DFT results

Formula & System & Theory & Remark & Result \\
\hline
pristine W(110) & surface W atom (bonded to H and 10 W; level with the adsorbate-free surface's top heavy atom; one of 2 alike) beside intact adsorbed Ti(NMe2)4, adsorption density 0.88 nm⁻² & RPBE ΔSCF on r²SCAN+rVV10 geometries & its lab check passed, but had no case like this; at best metastable, as a reacted form is lower & W 4f7/2 BE (vs. E$_F$, one-point calibration to experiment) 31.12 eV; binding energy offset of the tungsten 4f7/2 photoemission peak from the substrate's own peak -0.27 eV \\
bare monoclinic-phase ZrO$_2$ (-111) substrate & W atom (in F4W; bonded to 4 F, and to 2 O of the surface) of the adsorbed product of the step WF5* → WF4* + F* (earlier: WF6 dissociates at its bond to F), adsorption density 0.75 nm⁻² & PBEsol ΔSCF on r²SCAN+rVV10 geometries & its lab check passed, but had no case like this; its calibration, in a metal, may not carry over; the product may have lower forms; less sure, as electrons probably drifted into a level that the hole pulls down; less sure for a transition metal in a compound & W 4f7/2 BE (vs. E$_{vac}$ of the adsorbate-free surface, one-point calibration to experiment) 41.06 eV \\